When an In atom (bonded to 6 O; 3.61 Å from the defect) at interstitial H (charge +1; as a hydroxyl; nearest metals Zn at 2.6 Å, In at 2.6 Å, In at 2.7 Å, In at 2.7 Å and In at 2.8 Å) in amorphous indium gallium zinc oxide with an atomic ratio of In:Ga:Zn = 5:1:3 is calculated with LAK on r²SCAN geometries (remark: such values missed their lab check, which had only other elements; a learned potential made the glass), the quadrupole coupling C_Q of ¹¹⁵In is 249 MHz.

We ran DD-RSH-CAM on interstitial iron (Fe_i) in LiNbO3-type LiTaO3 (remark: a lower state may be missing; the guest may have taken a host atom's site; this method missed its lab check on levels) and found that its zero phonon line (hole capture at charge +2) is 4.24 eV, its relaxation energy (hole capture at charge +2) is 1.22 eV, its mean phonon energy (hole capture at charge +2) is 71 meV, its lower bound on the Huang Rhys factor (hole capture at charge +2) is 17.1, its classical barrier to nonradiative capture (hole capture at charge +2) is 1.87 eV and its emission peak if radiative (hole capture at charge +2) is 3.02 eV.

We ran RPBE//rev-vdW-DF2 on HfH(NH2)F* dissociation into HfHF* and NH2* on the Hf/N-terminated HfN(100) surface and found that its activation barrier from the adsorbed reactant is 1.18 eV.

When a hafnium–sulfur defect pair (Hf_Si–S_O) in low quartz (SiO2) (charge +3, spin 1/2, about C1 symmetry, nucleus: Hf with 6 O at 1.89 to 2.56 Å, part of the defect, 3.84 Å from the atom with the most spin) is calculated with DD-PBE0 on HSE06 geometries, the net spin on the atom (in its Voronoi cell) is 0.002 electrons.

We ran RPBE//rev-vdW-DF2 on CH3OH* dissociating to CH2OH* + H* on Ru(10-15) at 1.2 chd/nm² (1.69 nm² cell, chd: 1,3-cyclohexadiene) and found that its activation barrier from the adsorbed reactant is 0.88 eV and its reverse activation barrier from the separately adsorbed products is 1.05 eV.

When gaseous Se(NH2)(NEt2) (name: amido(diethylamido)selenium) is calculated with ωB97M-V//ωB97X-D3(BJ) (remark: not checked against measurements), the vertical ionization energy is 8.42 eV.

We ran DFT (LDA) on t-ZrO2 (space group P42/nmc) with uncompensated vacancies on 3.12% of the O sublattice (coherent with the polar phase's (111) plane at -2% biaxial strain, in its own energetically preferred orientation, Zr32O62 simulation cell) (remark: the same calculation in r2SCAN+rVV10 missed its lab check) and found that its energy relative to the polar Pca21 film is -14.8 meV per formula unit.

We ran r²SCAN+rVV10//rev-vdW-DF2 on atomic H adsorbed on Rh(211) precovered with 5.6 O per nm² (1.07 nm² cell) (remark: the same calculation in rev-vdW-DF2 missed its lab check on clean surfaces; the search may have missed a lower arrangement of the layer; the slab's lower magnetic state isn't used) and found that its formation energy (against H2(g)) is -0.55 eV and its change in adsorption energy from the clean surface (positive if weaker) is 0.13 eV.

When an N atom (bonded to 2 C and Zr, and to Ga of the surface; N-C 1.47 Å, N-Zr 2.35 Å, N-surface Ga 2.16 Å) of intact adsorbed ZrCp(NMe2)3 on a-InGaZnO4 with OH coverage of 6.9 nm⁻² (adsorbed at a surface density of 0.86 × 10¹⁴ per cm²) is calculated with HSE06 ΔSCF on r²SCAN+rVV10 geometries (remark: not checked against measurements; one small patch, and a learned potential made the glass; the surface is metastable, as it has a lower form; at best metastable, as a reacted form is lower), the core-level N 1s binding-energy shift (relative to N bonded to 2 C and Zr in gaseous ZrCp(NMe2)3, a mean over 3 such atoms) is 0.41 eV.

We ran DFT (r2SCAN) on diffusion of the pair of substitutional Mo and a vacancy on Al sites along the Σ3 (112)[1-10] symmetric tilt grain boundary in L12 Al3Sc (remark: not checked against measurements) and found that its migration barrier (along [1-10]) is 2.77 eV, its migration barrier (along [11-1]) is 2.65 eV, its migration barrier in the easiest direction minus the bulk's is 0.61 eV and its migration barrier in the easiest direction minus the bulk's, plus the segregation energy is -0.82 eV.

When the reaction Y* + TMEDA(g) → Y(TMEDA)* (TMEDA = tetramethylethylenediamine) at a top Y atom (originally bonded to 3 O and 3 F) on bixbyite-structure Y2O3(111) fluorinated to 3.1 F per nm² (lateral cell area of 1.94 nm²) is calculated with rev-vdW-DF2//r²SCAN+rVV10 (remark: not checked against measurements), the reaction energy of the ligand's uptake is -0.87 eV.

When Ti-doped polar orthorhombic Hf0.75Zr0.25O2 (Pca2₁) with Ti on 3.12% of cation sites (relaxed lattice parameters and positions (zero stress), one Hf23Zr8TiO64 SQS, no configurational averaging) is calculated with hybrid DFT (HSE06) (remark: not checked against measurements), the lattice constant a is 5.251 Å, the lattice constant b is 5.030 Å and the lattice constant c is 5.061 Å.

We ran r²SCAN+rVV10//rev-vdW-DF2 on the H-transfer step from adsorbed CH2CHCHCH2 to the Ir(100) surface, CH2CHCHCH2* → CH2CHCHCH* + H* (remark: the same calculation in rev-vdW-DF2 missed its lab check) and found that its activation barrier from the adsorbed reactant is 0.32 eV and its energy of the transition state relative to the gas-phase reactant is -3.15 eV.

We ran BEEF-vdW on rev-vdW-DF2 geometries on an ordered monolayer of the carboxylic acid C8H8O2 (R-COOH → RCOO* + H*, R = benzyl, H* on a surface anion) on bare (0001) surface of α-Al2O3 (2.56 molecules/nm², 1 per cell) (remark: this kind of calculation missed its lab check; such changes were mostly too negative) and found that its change in work function on coating (the step in the vacuum level, with no band bending) is -1.39 eV.

When the reaction Ti* + 4 F* + HCOOH(g) → Ti vacancy + TiF3(HCOO)(g) + HF(g) at a top Ti atom (originally bonded to 4 O and 2 F) on fluorinated anatase TiO2 (101) slab with 10.3 F atoms per square nanometre (lateral cell area of 1.16 nm²) is calculated with rev-vdW-DF2//r²SCAN+rVV10 (remark: r2SCAN+rVV10 missed its lab check on which materials etch), the overall reaction energy per atom removed is 3.34 eV.

When tetragonal (P42/nmc) ZrO2 with Ge on 6.25% of the cation sites and Ce on 6.25% of the cation sites (stress-free, one quasi-random Zr28Ge2Ce2O64 cell) is calculated with r²SCAN+rVV10 (remark: not checked against measurements), the shortest edge of the pseudocubic cell is 5.103 Å, the middle edge of the pseudocubic cell is 5.135 Å and the longest edge of the pseudocubic cell is 5.136 Å.

When a boron–fluorine defect pair (B_Ga–F_i) in hexagonal GaN (charge 0, spin 1/2, about Cs symmetry, nucleus: N with 4 Ga at 1.90 to 1.96 Å, 2.63 Å from the atom with the most spin, mean of 2 alike) is calculated with hybrid DFT (HSE06), the net p spin on the atom (in its PAW sphere) is 0.021 electrons.

When a barium–copper defect pair (Ba_Hf–Cu_i) in monoclinic HfO2 (P2_1/c, no. 14) (charge -3, atom: O with 1 Cu at 1.98 Å, 2 Hf at 2.03 to 2.11 Å, 1 O at 2.55 Å and 1 Ba at 2.59 Å, 2.0 Å from the defect) is calculated with DFT (r2SCAN), the Bader charge of O (ground state) is -1.26 e and the change in the Bader charge of O (from the perfect crystal) is 0.04 e.

We ran HSE06 at r²SCAN's lattice on a beryllium–gallium defect pair (Be_Ga–Ga_Sb) in zinc-blende GaSb (F-43m, no. 216) (defect charge -1, point group C3v) and found that its mean distance from Be to 3 Sb neighbours (for the defect's Be, 64-site cell, one k-point) is 2.411 Å.

When a vacant oxygen site (Va_O) in C-type Sc2O3 (N↑ − N↓ equivalent to 1 μB at q = +1 and 0 μB at q = 0) is calculated with hybrid DFT (HSE06) (remark: such energies were too low in their lab check), the vertical emission energy if radiative (electron capture at charge +1) is 0.64 eV, the vertical photoionization energy (electron release from charge 0) is 2.38 eV, the vertical emission energy if radiative (hole capture at charge 0) is 3.33 eV and the vertical photoionization energy (hole release from charge +1) is 5.07 eV.

We ran r²SCAN+rVV10 with HSE06 band edges on aluminum-site rhenium (Re_Al) in ordered AlSb0.5As0.5 (P-4m2, no. 115) (ordered alloy) (remark: such peaks were too low in GaN) and found that its emission peak if radiative (electron capture at charge +1) is 0.69 eV.

When niobium-site bismuth (Bi_Nb) in Nb1 Si2 (P6_222, no. 180) is calculated with PBEsol on r²SCAN geometries (remark: not checked against measurements), the solution energy (against bulk Bi and bulk Nb) is 6.18 eV.

We ran ωB97M-V/SMD//B3LYP-D4 on the aqueous cleavage of the Si-Si bond of SiH-Si at a corner of a ten-atom cage cut from silicon and capped with H, as on a (111) face (a cluster model of silicon) by OH⁻ (3 further explicit waters, etchant at 1 mol/L, associative path) (remark: this method missed its lab check; no saddle was found, so a constrained structure stands in for it; in ωB97M-V/SMD it lies below a neighboring minimum, so is no barrier from that side) and found that its Gibbs energy of the second transition state relative to the separated reactants (Si-Si breaks, 25 °C) is 23.1 kJ/mol.

We ran rev-vdW-DF2 on Co(CO)2(NO)* dissociation into Co(CO)2* and NO* on the Co/Si-terminated CoSi2(110) surface (remark: this method missed its lab check) and found that its activation barrier from the adsorbed reactant is 0.59 eV.